With optB88-vdW//r2SCAN+rVV10, we obtain for the reaction [I]* + HfCl4 → Cl* + [I]HfCl3* at a full inhibitor layer of iodoethane (bound by EtI → C2H4* + I* + ½ H2; 2.7 per nm²), less one molecule per cell, on clean (110) facet of W (1.48 nm² supercell) (remark: not checked against measurements; the reference layer relaxed to a lower form) a ΔE_TS (vs. separated reactants) of -1.37 eV, a barrier height measured from the adsorbed state of 0.24 eV, a ΔE_rxn (separated reactants → adsorbed products) of -1.93 eV and a reaction energy to the fully separated products, referenced to the separated reactants of 1.20 eV.

Calculations on the reaction [C2H3O2]* + Mo(C6H6)2 → [C2H3O2]Mo(C6H6)* + C6H6 at a full inhibitor layer of acetic acid (bound by AcOH + OH* → C2H3O2* + H2O; 3.4 per nm²), less one molecule per cell, on non-crystalline SiO2 with 4.1 surface OH groups per square nanometer (1.45 nm² supercell) with rev-vdW-DF2//r2SCAN+rVV10 (remark: not checked against measurements; a structure isn't fully relaxed; from a constrained structure, not a true saddle; one patch of a glass that a learned potential made; the slab has a lower form) yield a ΔE_TS (vs. separated reactants) of 1.21 eV.

With HSE06-D3(BJ)//r2SCAN+rVV10, we obtain for the reaction GeH4 → GeH3* + H* on amorphous Al2O3 with 7.2 OH per nm² (1.11 nm² cell) (remark: r2SCAN+rVV10 missed its lab check on barriers; one patch of a glass that a learned potential made; the slab has a lower form) a ΔE_TS (vs. separated reactants) of 0.94 eV.

Calculations on the reaction Ta(NMe2)5 → Ta(NMe2)4* + NMe2* (Ta(NMe2)5 = pentakis(dimethylamido)tantalum) at a full inhibitor layer of bis(dimethylamino)dimethylsilane (bound by SiMe2(NMe2)2 → SiC6H17N2* + ½ H2; 1.9 per nm²), less one molecule per cell, on bare Ru(0001) (1.57 nm² cell) with rev-vdW-DF2//r2SCAN+rVV10 (remark: not checked against measurements; an unconfirmed saddle; the inhibitors move aside, over an unknown barrier) yield a ΔE_TS (vs. separated reactants) of 0.22 eV, a barrier height measured from the adsorbed state of 1.26 eV and a change in transition-state energy due to the inhibitor (inhibited − uninhibited, most favorable site on each) of 1.81 eV.

With r2SCAN+rVV10, we obtain for the reaction N-H* + Ru(EtCp)2 → N-Ru(EtCp)* + EtCpH (Ru(EtCp)2 = bis(ethylcyclopentadienyl)ruthenium) at a full inhibitor layer of methanesulfonic acid (bound by MeSO3H + NH2* → CH3SO3* + NH3; 3.4 per nm²) on amorphous Si3N4 with 4.3×10¹⁴ cm⁻² NH2 and 4.3×10¹⁴ cm⁻² NH (1.16 nm² supercell) (remark: not checked against measurements; a higher saddle may lie on the way; its edge-sharing tetrahedra may be unusually reactive; one patch of a glass that a learned potential made; the slab has a lower form) a ΔE_TS (vs. separated reactants) of 3.61 eV, a barrier height measured from the adsorbed state of 4.38 eV and a change in transition-state energy due to the inhibitor (inhibited − uninhibited, most favorable site on each) of 2.00 eV.

With rev-vdW-DF2//r2SCAN+rVV10, we obtain for the reaction Hf(NMe2)4 → HfC8H24N4(H)* (in which the surface's O-H bond parts, with what it took from the surface in brackets; Hf(NMe2)4 = tetrakis(dimethylamido)hafnium) at a full inhibitor layer of butylphosphonic acid (bound by BuPO3H2 + OH* → PC4H10O3* + H2O; 3.3 per nm²) on amorphous HfO2 with 6.7 OH per nm² (1.19 nm² cell) (remark: not checked against measurements; an unconfirmed saddle; one patch of a glass that a learned potential made) a ΔE_TS (vs. separated reactants) of 0.68 eV, a barrier height measured from the adsorbed state of 1.38 eV and a change in transition-state energy due to the inhibitor (inhibited − uninhibited, most favorable site on each) of 2.56 eV.